Computed values

crystal	symmetry	method	remark	result	experiment
MoW2S6	Cm	PBE+D3(BJ)	doubtful	mean electronic dielectric constant ε_∞ 12.20; polarization-averaged long-wavelength refractive index 3.493	-
Na₂PdH₄	I4/mmm, no. 139	PBEsol	-	mean electronic dielectric constant ε_∞ 3.662; polarization-averaged long-wavelength refractive index 1.914; extraordinary minus ordinary refractive index -0.028	-
KYO₂	R3̄m, no. 166	PBEsol	-	mean electronic dielectric constant ε_∞ 3.625; polarization-averaged long-wavelength refractive index 1.904; extraordinary minus ordinary refractive index -0.151	-
Rb₄PdPtC₄	C2/m, no. 12	PBEsol	doubtful	mean electronic dielectric constant ε_∞ 6.092; polarization-averaged long-wavelength refractive index 2.468	-
ScInAl₄N₆	Cm, no. 8	PBE	-	mean electronic dielectric constant ε_∞ 5.468	-
Sn3Ge2SiN8	Pm	PBEsol	doubtful	mean electronic dielectric constant ε_∞ 5.749; polarization-averaged long-wavelength refractive index 2.398	-
Th2SiGeO8	I-4m2	PBEsol	-	mean electronic dielectric constant ε_∞ 3.906; polarization-averaged long-wavelength refractive index 1.976; extraordinary minus ordinary refractive index 0.069	-
InAl₂P₂As	Imm2, no. 44	PBEsol	doubtful	mean electronic dielectric constant ε_∞ 9.687; polarization-averaged long-wavelength refractive index 3.112	-
BaSrZnTeO₆	F4̄3m, no. 216	PBEsol	doubtful	mean electronic dielectric constant ε_∞ 4.691; polarization-averaged long-wavelength refractive index 2.166	-
Y₂O₂Se	I4/mmm, no. 139	PBEsol	-	mean electronic dielectric constant ε_∞ 6.309; polarization-averaged long-wavelength refractive index 2.512; extraordinary minus ordinary refractive index -0.298	-
cubic BaZrO₃	-	PBE	-	mean electronic dielectric constant ε_∞ 4.867; polarization-averaged long-wavelength refractive index 2.206; extraordinary minus ordinary refractive index 0.000	electronic permittivity 4
BaPb₂Zr₂TiO₉	P3m1, no. 156	PBE	-	mean electronic dielectric constant ε_∞ 6.247; polarization-averaged long-wavelength refractive index 2.499; extraordinary minus ordinary refractive index -0.091	-
B₂PN	Cm, no. 8	r2SCAN	-	mean electronic dielectric constant ε_∞ 7.361; polarization-averaged long-wavelength refractive index 2.713	-
ilmenite-type LiNbO3	R-3	PBE	-	mean electronic dielectric constant ε_∞ 4.388; polarization-averaged long-wavelength refractive index 2.095; extraordinary minus ordinary refractive index -0.424	LiNbO3 (R3c): electronic permittivity 4.5 (single crystal, at 1060 nm, square of refractive index at 1.06 um), refractive index 2.29 (at 600 nm), size of the birefringence 0.09 (single crystal, at 589 nm)
KRbHfCl₆	F4̄3m, no. 216	LDA	-	mean electronic dielectric constant ε_∞ 2.846; polarization-averaged long-wavelength refractive index 1.687; extraordinary minus ordinary refractive index 0.000	-
PbHfO₃	P4mm, no. 99	PBE	-	mean electronic dielectric constant ε_∞ 5.968; polarization-averaged long-wavelength refractive index 2.443; extraordinary minus ordinary refractive index -0.075	-
CaCdZn₂O₄	Amm2, no. 38	PBEsol	doubtful	mean electronic dielectric constant ε_∞ 5.087; polarization-averaged long-wavelength refractive index 2.256	-
Mg₆Te₅Se	P31m, no. 157	PBEsol	-	mean electronic dielectric constant ε_∞ 5.486; polarization-averaged long-wavelength refractive index 2.342; extraordinary minus ordinary refractive index 0.030	-
In₂AlP₂As	P3m1, no. 156	PBEsol	doubtful	mean electronic dielectric constant ε_∞ 11.35; polarization-averaged long-wavelength refractive index 3.368	-
Sn3SSe5	Cm	LDA	doubtful	mean electronic dielectric constant ε_∞ 10.73; polarization-averaged long-wavelength refractive index 3.275	-
MgZn₅O₆	P31m, no. 157	PBE	doubtful	mean electronic dielectric constant ε_∞ 4.590; polarization-averaged long-wavelength refractive index 2.143	-
YInH₆O₆	P6̄, no. 174	PBEsol	-	mean electronic dielectric constant ε_∞ 3.539; polarization-averaged long-wavelength refractive index 1.881; extraordinary minus ordinary refractive index 0.126	-
Sr3CdF8	Pm-3m	PBEsol	-	mean electronic dielectric constant ε_∞ 2.410; polarization-averaged long-wavelength refractive index 1.553; extraordinary minus ordinary refractive index 0.000	-
CsRbCaZnBr₆	F4̄3m, no. 216	PBE	-	mean electronic dielectric constant ε_∞ 3.408	-